monoclinic GaInAu2 in P21/m; r2SCAN; Ga 4s electron count per atom (filled states): 1.4; barycentre of the filled part of the Ga 4s band referenced to the Fermi energy: -6.05 eV; Ga 4p electron count per atom (filled states): 2.0; barycentre of the filled part of the Ga 4p band referenced to the Fermi energy: -4.22 eV
cubic AgRa2IO6 in Fm-3m; r2SCAN; electron effective mass for density of states calculations: 0.30 m_0; conduction band effective density of states Nc at 300 K: 4.1e+18 cm⁻³; energy offset of the second conduction band from the first: 4.25 eV; hole effective mass: 0.96 m_0; mdh*: 6.5 m_0; effective valence band density of states (300 K): 4.2e+20 cm⁻³
hexagonal Co3MnSc2 in P63/mmc; r2SCAN; Im ε_inter at ħω = 3 eV: 14; Im ε_inter at ħω = 5 eV: 8.0
triclinic Zn2Au6Cu3 in P-1; r2SCAN; formation energy per atom: -0.10 eV per atom
monoclinic Sc6GeSe2S3 in C2/m; r2SCAN; small-sphere absorption in water over the 400–700 nm range: 20 μm²/μm³; small-sphere absorption in water over the 700–1350 nm range: 18 μm²/μm³
orthorhombic TiMg2CeN4 in Pmn21; r2SCAN + SOC; spin-splitting energy ΔE (VB): 0.00 meV; spin splitting ΔCB: 2 meV
tetragonal PbPd2Sm2 in P4/mbm; r2SCAN; bulk resistivity times mean free path along the axis where the product is largest: 20.7 ×10⁻¹⁶ Ω m²
monoclinic ZnNaKP2O7 in P21/c; r2SCAN shifted to the HSE06 gap; photon energy hν at the 1 per micron onset of direct absorption: 7.10 eV; theoretical energy difference ΔE (absorption onset minus band gap): 0.83 eV; photon energy hν at the 10 per micron onset of direct absorption: 7.89 eV; α at 589 nm (direct transitions only): 0.00 per μm; ideal solar cell efficiency for a 0.5 μm thick absorber with direct absorption only: 0.0 %